First-principles data

According to PBE0-D3(BJ), gaseous Si(OH)(OtBu)3 has a shortest Si-O distance, centre to ligand of 1.623 angstrom, a longest Si–O distance from central atom to ligand of 1.639 angstrom, an intrinsic atomic orbital partial charge on the central silicon of 1.78 e and a Q_Bader of the central Si of 3.28 e.

According to ωB97X-D3(BJ), gaseous Si(OMe)3(OtBu) (name: (tert-butoxy)trimethoxysilane) has a shortest central atom–ligand distance d(Si–O) of 1.622 angstrom, a maximum Si–O distance (central atom to ligand) of 1.633 angstrom, a smallest oxygen–silicon–oxygen angle of 107 ° and a maximum O-Si-O angle of 115 °.

According to r2SCAN meta-GGA, SiO2 [P3121] (α-quartz structure, in shear on (0001) along [-12-10], other stresses relaxed) (remark: the indices depend on the axes' setting, which may be turned 180° about c from the usual one; past the first instability in r2SCAN) has a min. Si-O distance at max. stress (neighbors defined at zero strain) of 1.59 angstrom and a largest separation of initially neighbouring silicon and oxygen atoms at the highest stress reached of 1.63 angstrom.

According to ωB97X-D3(BJ), gaseous Si(OMe)3⁻ (singlet, anion of: trimethoxosilicon) has a shortest central atom–ligand distance d(Si–O) of 1.721 angstrom, a maximum Si–O distance (central atom to ligand) of 1.756 angstrom, a smallest oxygen–silicon–oxygen angle of 95 ° and a maximum O-Si-O angle of 101 °.

At the PBE0-D3(BJ) level, gaseous Si(OMe)3(iPr-amd) (iPr-amd: N,N'-diisopropylacetamidinato) shows a shortest Si-O distance, centre to ligand of 1.622 angstrom, a longest Si–O distance from central atom to ligand of 1.635 angstrom, a shortest Si-N distance, centre to ligand of 1.758 angstrom, a longest Si–N distance from central atom to ligand of 2.597 angstrom, an intrinsic atomic orbital partial charge on the central silicon of 1.73 e and a Q_Bader of the central Si of 3.23 e.